Computed values

Al (space group Fm-3m), in shear on (111) along [11-2], other stresses relaxed | RPBE (remark: past the first instability in r2SCAN) | shear force per unit deformed area at 17.5% shear strain: 3.00 GPa | shear force per unit deformed area at 19.6% shear strain: 3.06 GPa | shear force per unit deformed area at 21% shear strain: 3.03 GPa | shear force per unit deformed area at 22.8% shear strain: 2.93 GPa | shear force per unit deformed area at 24.5% shear strain: 2.76 GPa
bare Mo(110), reaction AcOH → C2H3O* + O* + H* (in which further bonds part too; AcOH = acetic acid), 1.12 nm² cell | r2SCAN+rVV10 | dTS(O–H) of the bond cleaved in the reaction: 1.26 angstrom | lower bound on the imaginary frequency of the transition state: 1409 cm^-1 | ZPE correction to ETS (reference: separated reactants): -0.21 eV
ClF3 on an initially clean, non-crystalline InGaZnO4 surface, adsorbed as the whole molecule, 0.86 per square nanometre | r2SCAN+rVV10 (remark: not checked against measurements; partly dissociated, with a bond stretched by over 18%; one small patch, and a learned potential made the glass; at best metastable, as a reacted form is lower in r2SCAN+rVV10) | electronic adsorption energy ΔE_ads, exothermic negative: -1.30 eV
reaction Ni(EtCp)* + H* → Ni* + EtCpH* on Si-terminated NiSi2(111), EtCpH: 1-ethylcyclopentadiene | harmonic transition-state theory on r2SCAN+rVV10//rev-vdW-DF2 (remark: the same calculation in rev-vdW-DF2 missed its lab check on barriers; the path may rise further; only an estimate, as no saddle converged) | log₁₀(k1/s⁻¹), forward step, per site with θ = 1 for each adsorbed reactant, T = 200 °C: -2.5 | log₁₀(k1/s⁻¹), forward step, per site with θ = 1 for each adsorbed reactant, T = 300 °C: 0.3 | log₁₀(k1/s⁻¹), forward step, per site with θ = 1 for each adsorbed reactant, T = 400 °C: 2.2 | log10 of the reverse reaction rate per site in s⁻¹ at unit coverages and 300 °C: 3.5
4H-SiC (space group P63mc, hexagonal), chlorine atom occupying a carbon lattice site (Cl_C), 4H polytype, charge -1, on the C site with 4 Si at 1.88 to 1.90 Å, atom: Cl with 4 Si at 2.19 to 2.65 Å, part of the defect | PBEsol ΔSCF on r2SCAN geometries (remark: such values missed their lab check, which had only other elements) | Cl 2p core-level shift with respect to Cl_C in the +3 charge state: -2.35 eV
MeSH adsorbed on bare anatase TiO2(101), adsorbed as the whole molecule, 0.86 per square nanometre | r2SCAN+rVV10 (remark: not checked against measurements) | electronic adsorption energy ΔE_ads, exothermic negative: -0.96 eV
Sc3Ni4Ge4 (space group Immm, orthorhombic), r2SCAN-relaxed structure, a < b < c | HSE06 + Boltzmann transport with a constant relaxation time (remark: the same calculation in r2SCAN missed its lab check on Hall coefficients for a constant mean free path) | normal Hall coefficient at 295 K (low field along a, negative for n-type conduction): 1.64 ×10⁻¹⁰ m³/C | normal Hall coefficient at 295 K (low field along b, negative for n-type conduction): 0.992 ×10⁻¹⁰ m³/C | RH (ordinary, B → 0, B ∥ c, T = 295 K, negative if electron-like): 3.07 ×10⁻¹⁰ m³/C | orientationally averaged weak-field ordinary Hall coefficient at 295 K: 1.90 ×10⁻¹⁰ m³/C
bare Cu(111), Cl atom (bonded to Mo, and to Cu of the surface; one of 2 alike) of intact adsorbed MoCl5, coverage 1.14 per nm² | r2SCAN on r2SCAN+rVV10 geometries (remark: may include a change of magnetic state) | Bader charge of Cl with the core hole (hole charge included): -0.01 e | change in adsorbate Bader electron population from the ground state to the core-hole state (overestimates electron transfer): 0.60
O segregated to the Σ11 (113)[1-10] symmetric tilt GB in face-centred cubic Rh, at interstitial sites, 2.78 atoms nm⁻² of solute | r²SCAN | shortest O–Rh interatomic distance: 1.98 angstrom | Bader charge of the O solute: -0.91 e | change in grain boundary normal expansion with respect to the clean boundary: 0.14 angstrom
H-free a-SiO_xC_y with 9 at.% C (cell composition Si42C10O64), reaction Si-C + NH3 → Si-NH2 + H-C of one molecule with one Si-C bond, at one 1.89 Å bond picked as typical, with the attacked Si bonded to 2 O and 2 C, and the leaving C to 4 Si at angles of 84°, 103° and 112° to the bond, in the product | r2SCAN+rVV10 (remark: the glass is a bond-switching model; other bonds change too) | partial charge of the attacked silicon from Bader analysis: 3.08 e | net Bader charge on the departing C: -2.02 e | QTAIM charge of the molecule's N atom: -1.76 e | q_Bader(transferred H): 0.07 e
CO adsorbed on bare monoclinic HfO2(001), coverage 0.95 per nm², intact | HSE06-D3//r2SCAN+rVV10 (remark: the surface is metastable, as it has a lower form; a bond of the surface opens) | electronic adsorption energy ΔE_ads, exothermic negative: -1.46 eV
Rh on Ni's site in amorphous Ni60Nb40, mean over sites | RPBE on r2SCAN geometries (remark: not checked against measurements; a learned potential made the glass; only 2 sites gave a value) | E_f of the substitutional defect relative to bulk Rh and bulk Ni: -0.24 eV
perovskite-phase BaTiO3, biaxially strained (001) film, ε = -2%, space group P4mm, pseudo-cubic frame with a ≤ b | PBEsol on r2SCAN+rVV10 geometries (remark: this method missed its lab check) | electronic dielectric constant along a: 6.33 | high-frequency dielectric constant along b: 6.33 | cc component of the high-frequency dielectric tensor ε∞: 5.42
BH adsorbed on Ru(10-11) | optB88-vdW//rev-vdW-DF2 (remark: the same calculation in rev-vdW-DF2 missed its lab check) | ΔEf [BH3(g)/H2(g) reference]: -2.25 eV
the reaction 7 AlH3(N(CH3)3)(g) + TiF4(g) → Al3Ti(s) + 4 AlH2F(g) + 7 N(CH3)3(g) + 13/2 H2(g) | CCSD(T) with measured sublimation enthalpies and rev-vdW-DF2's formation energy of the solid | enthalpy of reaction at 298 K: 2.21 eV
tetragonal P42/nmc Hf0.5Zr0.5O2 with Gd substituting 3.12% of the cation sites and F substituting 1.56% of the anion sites, fully relaxed, single Zr16Hf15GdO63F SQS | r2SCAN+rVV10 (remark: this method missed its lab check) | ΔE vs. Pca2_1: 51.8 meV per formula unit
the reaction Al(CH3CH(CH2)CH3)2Cl* → Al(CH3CH(CH2)CH3)Cl* + CH3CH(CH2)CH3* on Al/Sc-terminated Al3Sc(111) | harmonic transition-state theory on r2SCAN+rVV10//rev-vdW-DF2 (remark: the same calculation in rev-vdW-DF2 missed its lab check on barriers) | base-10 logarithm of the forward reaction rate constant in s⁻¹ at 200 °C: 6.1 | base-10 logarithm of the forward reaction rate constant in s⁻¹ at 300 °C: 7.2 | base-10 logarithm of the forward reaction rate constant in s⁻¹ at 400 °C: 8.1 | log10 of the reverse reaction rate per site in s⁻¹ at unit coverages and 300 °C: 6.1 | log10 of the reactive sticking coefficient at 300 °C: 0.0
Ir(CO)2 dissociation into Ir(CO) and CO on the Si-terminated (011) surface of IrSi (lattice axes b < a < c) | optB88-vdW//rev-vdW-DF2 (remark: the same calculation in rev-vdW-DF2 missed its lab check; the barrier may be too low, as DFT didn't follow the whole path) | Ea from the adsorbed reactant: 1.14 eV
Al(CH3CH(CH2)CH3)2(EtCp) adsorbed on Al/Co-terminated CoAl(110) | RPBE//rev-vdW-DF2 (remark: the same calculation in rev-vdW-DF2 missed its lab check; the program warned about an electronic state) | adsorbate binding energy (negative = attractive): -0.32 eV | formation energy referenced to solid Al and gas-phase CH4 and H2: 14.16 eV
gas-phase reaction Mo(NtBu)2(StBu)2 + SiH4 → Mo(NtBu)2H(StBu) + SiH3(StBu) | transition-state theory on ωB97M-V//PBE0-D3(BJ) (remark: not checked against measurements) | log10 k_eff (s⁻¹) per molecule at 100 Pa co-reactant pressure and 200 °C: -8.2 | log10 k_eff (s⁻¹) per molecule at 100 Pa co-reactant pressure and 300 °C: -6.3 | log10 k_eff (s⁻¹) per molecule at 100 Pa co-reactant pressure and 400 °C: -5.0
amorphous indium-gallium oxide (1:5 In:Ga), O atom (bonded to 3 Ga; 3.54 Å from the defect) at an O vacancy (charge 0; the missing O was bonded to 3 Ga; nearest metals Ga at 1.4 Å, Ga at 1.5 Å, Ga at 2.3 Å, Ga at 2.7 Å and Ga at 3.4 Å) | r²SCAN (remark: not checked against measurements; a learned potential made the glass; includes a lasting rearrangement of the glass; with the core hole its sign may differ) | ΔEB(O 1s, initial state) with respect to the pristine-film O average: -0.06 eV | O 1s BE shift (initial state only, same atom, defective minus pristine): -0.08 eV
amorphous SiO2 with 4.1 OH per nm², reaction O-H* + (O)2GaMe* → (O)3Ga* + CH4 (later ligand exchange; following O-H* + GaMe3 → O-GaMe2* + CH4 and then O-H* + O-GaMe2* → (O)2GaMe* + CH4; the grafted Ga is bonded to two O of the surface), 1.45 nm² cell | r2SCAN+rVV10 (remark: one patch of a glass that a learned potential made) | Bader charge on the reacting O atom in the transition state: -1.47 e | Bader charge on the reacting H atom in the transition state: 0.42 e | Bader charge on the reacting Ga atom in the transition state: 1.90 e | Bader charge on the reacting C atom in the transition state: -0.50 e
bare TiN(100) versus amorphous SiO2 with 4.1 OH per nm², initial uptake of (benzene)(1,3-cyclohexadiene)ruthenium after the inhibitor aniline (100 Pa; a full layer wherever it stays), partial pressure of the precursor: 10 Pa | transition-state theory on r2SCAN+rVV10 (no better than guessing on published processes) (remark: this method missed its lab check on sticking probabilities; first steps on ideal surfaces, not a film's selectivity; one patch of a glass that a learned potential made; the limits are for a further step that takes 1 s or no time; the slab has a lower form; this approach missed its lab check on selectivity; uptake on SiO2 may be too low; uptake on TiN(100) may be too low) | lower limit of lg(r_TiN(100)/r_SiO2) at 150 °C: -63.3 | lower limit of lg(r_TiN(100)/r_SiO2) at 250 °C: -51.1 | lower limit of lg(r_TiN(100)/r_SiO2) at 350 °C: -42.8 | upper limit of log10 of the uptake rate on TiN(100) over that on SiO2 at 150 °C: -60.6 | upper limit of log10 of the uptake rate on TiN(100) over that on SiO2 at 250 °C: -46.3 | upper limit of log10 of the uptake rate on TiN(100) over that on SiO2 at 350 °C: -36.6
gas-phase reaction LaCl2(OiPr) → LaCl2 + OiPr | a collision-limit estimate on ωB97M(2)//PBE0-D3(BJ) (remark: not checked against measurements) | log10 k∞ (s⁻¹), upper bound, 200 °C: -36.6 | log10 k∞ (s⁻¹), upper bound, 300 °C: -26.9 | log10 k∞ (s⁻¹), upper bound, 400 °C: -20.1